Computed values

[rVV10] Ga2AlIn3Se6, two-dimensional structure, +4.8% in-plane biaxial strain: calculated band gap = 0.7 eV
[GGA-PBEsol] monoclinic Ni5PtFe4 (space group P2/m), -4.5% (100) biaxial strain, out-of-plane dimension fixed: net magnetic moment = 1.3 μB per atom
[r²SCAN] GeSb (space group F-43m): density of states at the Fermi level = 1.098 states/eV per atom, mean Fermi velocity = 4.509 10⁵ m/s
[WC] rhombohedral ordered Sc0.5In0.5N (space group R-3m), under biaxial strain of +2.4% in the (0001) plane: volume = 12 Å³ per atom
[rVV10] hexagonal AlBP2 (space group P-6m2): density = 1.893 g/cm³, mean distance to the nearest neighbour = 2.113 Å, lattice constant a = 3.660 Å, lattice constant c = 7.541 Å, mean distance from the P site to its 3 nearest neighbours = 2.113 Å
[LDA] trigonal Sb2GaAs3 (space group P3m1): density of states within about 0.2 eV of the Fermi level = 0.235 states/eV per atom
[r²SCAN] tetragonal NdBC (space group I4mm): density of states within about 0.2 eV of the Fermi level = 0.298 states/eV per atom, mean Fermi velocity = 2.376 10⁵ m/s, spin polarisation near the Fermi level = -29.23 %, largest spin moment on one atom = 2.988 μB
[PW91] dhcp Al (space group P6_3/mmc), under biaxial strain of +3% in the (0001) plane: density of states within about 0.2 eV of the Fermi level = 0.423 states/eV per atom, mean Fermi velocity = 12.68 10⁵ m/s
[GGA-PBE] tetragonal Al2AgTi (space group P4/mmm): volume = 16 Å³ per atom
[PET-MAD-S 1.6 (machine-learned potential)] tetragonal HfTi2CN2 (space group I4mm): lowest optical phonon at the zone centre (negative if imaginary) = 142.6 cm⁻¹
[GGA-PBE] CuAu-ordered In0.5Ga0.5Sb, +1.8% [110]/[001] shear strain: energy relative to the unstrained cell = 0.962 meV/atom, shear stress = 0.521 GPa
[GGA-PBE] TaNiGe (space group P4/nmm): calculated band gap = 0.0 eV